DFT results

Compound  Case  Functional  Remark  log₁₀ of the net reaction rate per surface site (s⁻¹) at 250 °C, side reactions ignored  log₁₀ of the net reaction rate per surface site (s⁻¹) at 400 °C, side reactions ignored  log₁₀ of the net reaction rate per surface site (s⁻¹) at 550 °C, side reactions ignored
a-SiO2 with a surface OH coverage of 4.1 per nm²  reaction O-H* + WF6 → O-WF5* + HF at a full inhibitor layer of acetic acid (bound by AcOH + OH* → C2H3O2* + H2O; 3.4 per nm²), 10 Pa gas pressure, 1.45 nm² cell  transition-state theory on optB88-vdW//r²SCAN+rVV10  not checked against measurements; one patch of a glass that a learned potential made; the slab has a lower form; with estimated vibrations  -14.6  -11.6  -9.7